- ordered Mg0.5Zn1.5GeO4 (R-3m, rhombohedral): rigid-ion Morse (force field) shear modulus (Hill average) 89.73 GPa, Young's modulus (Hill average) 230.9 GPa, highest zone-centre vibration of the computed cell 886.5 cm⁻¹, energy of mixing from Mg2GeO4 and Zn2GeO4 in the Fd-3m structure 0.863 meV/atom, Poisson's ratio (Hill average) 0.286, longitudinal speed of sound in a polycrystal 7.199 km/s